{"formula": "CH3CH2I coadsorbed with acac on Ir(111) (acac preadsorbed at 3.1 nm⁻²)", "case": "1.61 nm² cell, acac: acetylacetonate", "xc": "r²SCAN+rVV10//rev-vdW-DF2", "remark": "the same calculation in rev-vdW-DF2 missed its lab check on clean surfaces; the layer has a lower arrangement that the search missed; the search may have missed a lower arrangement of the layer; the clean surface's cell may differ in width; it binds differently on the clean surface", "ΔE_ads relative to the clean surface (positive = weaker adsorption) [eV]": 1.00}